Calculated properties

Crystal, System, Method, Remark, Result
bare W(110), "reaction C4H4N* + H2O → pyrrole + OH* at a full inhibitor layer of pyrrole (bound by pyrrole → C4H4N* + ½ H2; 4.7 per nm²), 1.48 nm² cell, gas at 10 Pa", transition-state theory on rev-vdW-DF2//r²SCAN+rVV10, r2SCAN+rVV10 missed its lab check on layers' densities and losses, Arrhenius activation energy of the reaction from the adsorbed state (250 °C) 0.60 eV; log10 of the rate constant of the reaction from the adsorbed state in s⁻¹ (250 °C) 5.1; log10 of the reverse rate constant in s⁻¹ (250 °C) 1.1; Arrhenius activation energy of desorption of the gaseous product (250 °C) 1.25 eV; log10 of the rate constant of desorption of the gaseous product in s⁻¹ (250 °C) 7.3; log10 of the reaction probability per collision (250 °C) -6.9
amorphous HfO₂ surface with an OH density of 6.7 nm⁻², "reaction [C3H4F3S]* + HfCl4 → Cl* + [C3H4F3S]HfCl3 at a full inhibitor layer of CF3C2H4SH (bound by CF3C2H4SH + OH* → C3H4SF3* + H2O; 3.3 per nm²), less one molecule per cell,, A = 1.19 nm² per cell", ωB97M-V//r²SCAN+rVV10, not checked against measurements; in the adsorbed product the ligand only bridges to the surface; one patch of a glass that a learned potential made, reaction energy (from the separated reactants to the adsorbed products) -0.75 eV
bare ruthenium(0001), "reaction Hf(MeCp)2Me2 → HfC7H10* + C6H7* + CH3* (in which further bonds part too; Hf(MeCp)2Me2 = dimethylbis(methylcyclopentadienyl)hafnium), A = 1.57 nm² per cell", r²SCAN+rVV10, this method missed its lab check on barriers; a higher saddle may lie on the way; a lower path may exist; other bonds change too; the adsorbed molecule has a nearly broken bond; the saddle may be that of another motion, activation barrier (from the adsorbed state) 0.10 eV
clean TiN(100) surface, "reaction [C5H8N]* + Ru(tmm)(CO)3 → [C5H8N]Ru(tmm)(CO)2* + CO (Ru(tmm)(CO)3 = tricarbonyl(trimethylenemethane)ruthenium) at a full inhibitor layer of pentanenitrile (bound by BuCN → C5H8N* + ½ H2; 2.8 per nm²), less one molecule per cell,, 10 Pa gas pressure, 1.78 nm² cell", transition-state theory on r²SCAN+rVV10, not checked against measurements; a higher saddle may lie on the way; an unconfirmed saddle; with estimated vibrations, "log10 of the net rate per site in s⁻¹, ignoring competing reactions (150 °C) -16.2; log10 of the net rate per site in s⁻¹, ignoring competing reactions (250 °C) -12.6; log10 of the net rate per site in s⁻¹, ignoring competing reactions (350 °C) -11.0"
bare copper(111), "Si2Cl6 adsorbed on a full inhibitor layer of aniline (bound by aniline → C6H6N* + ½ H2; 5.4 per nm²), A = 1.48 nm² per cell", rev-vdW-DF2//r²SCAN+rVV10, not checked against measurements, molecular adsorption energy (negative if bound) -0.33 eV
amorphous SiO2 with 4.1 OH per nm², "reaction O-[C3H9Si]* + Ir(MeCp)(chd) → O-Ir(chd)* + [C3H9Si]MeCp (Ir(MeCp)(chd) = (1,3-cyclohexadiene)(methylcyclopentadienyl)iridium) at a full inhibitor layer of (dimethylamino)trimethylsilane (bound by SiMe3(NMe2) + H* → SiC3H9* + C2H7N; 2.8 per nm²), less one molecule per cell,, 1.45 nm² cell", HSE06-D3(BJ)//r²SCAN+rVV10, "not checked against measurements; from a constrained structure, not a true saddle; one patch of a glass that a learned potential made; the slab has a lower form", transition-state energy (relative to the separated reactants) 2.87 eV; activation barrier (from the adsorbed state) 3.66 eV
bare cubic-phase TaN(100) with a distortion, "reaction HfCl4 → HfCl3* + Cl* at a full inhibitor layer of (dimethylamino)trimethylsilane (bound by SiMe3(NMe2) → SiC5H14N* + ½ H2; 1.9 per nm²), less one molecule per cell,, 10 Pa gas pressure, 1.54 nm² cell", transition-state theory on r²SCAN+rVV10, not checked against measurements; its electronic state is in doubt; the ideal slab's distortion is peculiar to this cell; with estimated vibrations, "Arrhenius activation energy of the reaction from the adsorbed state (250 °C) 0.55 eV; log10 of the prefactor of the reaction from the adsorbed state in s⁻¹ (250 °C) 13.1; log10 of the rate constant of the reaction from the adsorbed state in s⁻¹ (250 °C) 7.8; log10 of the reverse rate constant in s⁻¹ (250 °C) 8.4; log10 of the forward rate per site in s⁻¹, ignoring the reverse reaction (250 °C) 4.1"